First-principles data

Formula	System	Functional	Remark	Quadrupole coupling C_Q of ¹¹⁵In [MHz]
amorphous mixed oxide of indium, gallium and zinc in the atomic proportions 2:1:3	In atom (bonded to 6 O at 2.06 to 2.63 Å), undefected host, quenched structure no. 3	LAK on r2SCAN geometries	such values missed their lab check, which had only other elements; a learned potential made the glass; the sign means little, as η is near 1	321